{"compound": "perovskite BaTiO₃:Zr (6 Zr_Ti per 8 f.u.)", "system": "one quasi-random cell, stress-free, space group Cmc21, pseudocubic axes a ≤ b ≤ c, single domain at 0 K and fixed strain", "method": "DFT-LDA", "remark": "the same calculation in r2SCAN+rVV10 missed its lab check; the cell is polar, so this may be a frozen ferroelectric's response", "average total (electronic + ionic) dielectric constant": 75.2, "zero-frequency relative permittivity along a": 90.6, "b-axis static dielectric constant": 90.6, "static permittivity ε_c": 44.3}
{"compound": "tetragonal P42/nmc HfO₂ with Sc substituting 6.25% of the cation sites and charge-compensating vacancies on 1.56% of the O sites", "system": "Hf₃₀Sc₂O₆₃ SQS supercell, one configuration, matched to the polar phase's (111) plane at +2% biaxial strain, own lowest-energy orientation", "method": "r²SCAN", "remark": "the same calculation in r2SCAN+rVV10 missed its lab check; the tetragonal cell is distorted, and is tetragonal only on average", "mean static k value at fixed strain": 29.8, "static relative permittivity perpendicular to the film plane, strain held fixed, 4-fold axis inclined about 55° to the normal": 25.2, "minimum principal static dielectric constant (clamped, constant strain)": 18.3, "intermediate principal static dielectric constant at constant strain": 28.4, "largest principal low-frequency dielectric constant, clamped (fixed strain)": 42.8}
{"compound": "perovskite BaZrO₃:Ca (4 Ca_Ba per 8 f.u.)", "system": "one quasi-random cell, stress-free, space group Pm, pseudocubic axes a ≤ b ≤ c, single domain at 0 K and fixed strain", "method": "DFT-LDA", "remark": "the same calculation in r2SCAN+rVV10 missed its lab check; the perovskite cell's tilts and polarity may come from its cation order; the cell is polar, so this may be a frozen ferroelectric's response", "average total (electronic + ionic) dielectric constant": 38.2, "zero-frequency relative permittivity along a": 37.3, "b-axis static dielectric constant": 43.3, "static permittivity ε_c": 34.1}
{"compound": "polar orthorhombic (Pca21) HfO2 with Mn on 6.25% of the cation sites and compensating vacancies on 3.12% of the O sites", "system": "stress-free, one quasi-random Hf30Mn2O62 cell", "method": "r²SCAN", "mean static k value at fixed strain": 21.2, "static dielectric tensor component ε_11 at fixed strain, with 1 along the long axis a": 18.9, "static relative permittivity ε_r along the b axis at constant strain": 22.2, "static dielectric tensor component ε_33 at fixed strain, with 3 along the polar axis c": 22.6}